First-principles data

Formula & Case & Method & Remark & ΔΔE_ads vs. clean surface (positive = weaker binding) [eV] \\
\hline
H2O adsorbed on Mo(110) precovered with 8.9 Cl per nm² & 1.12 nm² cell & rev-vdW-DF2 & this method missed its lab check on clean surfaces; it binds differently on the clean surface & 0.53 \\